HSE06 + Boltzmann transport with a constant mean free path run on NiBe (Pm-3m), r2SCAN structure (remark: the same calculation in r2SCAN missed its lab check; the lattice has imaginary phonons at 295 K in one or more functionals; the mean Hall coefficient's sign depends on the scattering that is assumed) finished: ordinary Hall effect (OHE) coefficient at 295 K (weak field, negative for electrons) = -1.05 ×10⁻¹⁰ m³/C
r²SCAN run on amorphous mixed oxide of indium, gallium and zinc in the atomic proportions 2:1:2, H atom (of a hydroxyl; nearest O at 1.008 and 1.57 Å; its O has Ga at 1.90 Å (which has 4 O), Zn at 2.06 Å (4 O), Zn at 2.24 Å (5 O)) at interstitial H (charge -1; as a hydroxyl; nearest metals Zn at 2.3 Å, Ga at 2.5 Å, Ga at 2.5 Å, Zn at 2.6 Å and Zn at 2.8 Å) (remark: such values missed their lab check, which had only other elements; a learned potential made the glass; metals trap two of the electrons, and in HSE06 such forms are almost never as stable as charge +1) finished: ²H C_Q = 0.174 MHz, EFG tensor asymmetry = 0.10
HSE run on amorphous-phase InGaZnO4, O vacancy holding one H (charge 0; as H on metal; the missing O was bonded to 1 In, 1 Ga and 1 Zn; nearest metals Ga at 1.8 Å, Zn at 2.1 Å, In at 2.5 Å, Zn at 2.7 Å and Zn at 3.2 Å) (remark: not checked against measurements; a learned potential made the glass; it may ionize in a larger cell) finished: relative energy referenced to the average of the two adjacent charge states (if positive, not stable at any Fermi level) = 0.98 eV
r2SCAN+rVV10 run on tBuNH2 adsorbed on hydroxylated monoclinic HfO2(-111), with 2.3 terminal OH and 2.3 bridging OH per nm², undissociated, 0.76 molecules/nm² finished: distortion energy of the surface on adsorption = 0.28 eV, ΔE_def of the adsorbate = 0.06 eV, adsorbate-surface interaction energy E_int at the adsorbed geometry = -1.95 eV, adsorption energy contribution from nonlocal vdW correlation = -0.41 eV
LDA run on polar orthorhombic (Pca21) HfO2 with Si on 6.25% of the cation sites, (001) film at -3% biaxial strain, one quasi-random Hf30Si2O64 cell, uniform polarization reversal with the polar and spacer layers swapping roles (remark: not checked against measurements) finished: ferroelectric switching barrier = 74.3 meV per formula unit, ΔE between final and initial polarization states, E_final − E_initial, with dopants kept on their original sites = 0.0 meV per formula unit, Ps along c (ΔP/2) = 58.1 μC/cm2
r2SCAN + Landauer transport run on the fcc Rh(111) / 7 atomic planes of Ta-terminated rock-salt TaN(111) / fcc Cu(111) junction, listed from the bottom up, matched at 12:9:13 surface cells, strained by up to 1.2%, each crystal's close-packed rows turned from the last one's by 30° then 14° (remark: this method missed its lab check on sharp joins of pure metals; an idealized interface; a layer is distorted or partly rebuilt; it has moments that may be an artifact; a lower structure may exist) finished: ASR (area-specific resistance) = 2.49 fΩ m², mean electron reflectivity seen from the lower Rh = 85.9 %, ⟨R⟩ for electrons impinging from the top Cu lead = 71.6 %, area-normalised Landauer conductance, G/A = 0.3163 ×10¹⁵ S/m²
r2SCAN+rVV10 run on CH3COOH(ads) on clean Ni(111), undissociated, 1.20 molecules/nm² finished: distortion energy of the surface on adsorption = 0.09 eV, ΔE_def of the adsorbate = 0.11 eV, adsorbate-surface interaction energy E_int at the adsorbed geometry = -1.11 eV, adsorption energy contribution from nonlocal vdW correlation = -0.27 eV
optB88-vdW//r2SCAN+rVV10 run on bare copper(111), bis(ethylcyclopentadienyl)ruthenium adsorbed on a full inhibitor layer of butanethiol (bound by BuSH → C4H9S* + ½ H2; 6.1 per nm²), less one molecule per cell,, slab cell with a surface area of 1.48 nm² (remark: not checked against measurements) finished: molecular adsorption energy, E(surface + molecule) − E(surface) − E(molecule) = -1.03 eV
r²SCAN run on amorphous In-Zn-O with In:Zn = 1:5, O atom (neighbours Zn at 1.82 Å (which has 3 O), Zn at 1.96 Å (4 O), Zn at 1.99 Å (5 O); 2.85 Å from the defect) with the most spin in its sphere at an O vacancy (charge +1; the missing O was bonded to 1 In and 4 Zn; nearest metals Zn at 2.0 Å, Zn at 2.0 Å, Zn at 2.0 Å, In at 2.5 Å and Zn at 2.7 Å) (remark: not checked against measurements; a learned potential made the glass; it may ionize in a larger cell; this form is never the stable one in HSE06) finished: ¹⁷O isotropic hyperfine coupling constant = -43.6 MHz, principal ¹⁷O hyperfine coupling constant of smallest magnitude = -27.0 MHz, ¹⁷O hyperfine principal value (intermediate in magnitude) = -27.2 MHz, largest-magnitude ¹⁷O A-tensor principal component = -76.6 MHz
rev-vdW-DF2//r2SCAN+rVV10 run on amorphous Si3N4 with 4.3 NH2 and 4.3 NH per nm², reaction N-H* + Hf(MeCp)2Me2 → N-Hf(MeCp)2Me* + CH4 (Hf(MeCp)2Me2 = dimethylbis(methylcyclopentadienyl)hafnium), 2.33 nm² cell (remark: not checked against measurements; its edge-sharing tetrahedra may be unusually reactive; one patch of a glass that a learned potential made; the slab has a lower form) finished: reaction energy to the adsorbed products, relative to the separated reactants = -2.11 eV, reaction energy from the separated reactants to the separated products = -1.93 eV, E_des of the gaseous product = 0.18 eV
rev-vdW-DF2 run on gaseous AlC6H13O3, the monomer of Al2(C4H7O3)2(Me)4 (C4H7O3 has SMILES COC(=O)C(C)[O-]), from the crystal with space group P21/c, 2 formula units per primitive cell, hypothetical packing copied from the Ga analogue finished: total dipole moment = 5.69 D, harmonic frequency of the softest vibrational mode = 31 cm^-1
BEEF-vdW on rescaled rev-vdW-DF2 geometries run on Al substituting for one Ti atom at a depth of 0.2 Å in Si/Ti-terminated Ti5Si3(0001) (remark: the same calculation in rev-vdW-DF2 missed its lab check on pure metals) finished: ΔE_sub (Al from Al(s), Ti to Ti(s)) = 0.16 eV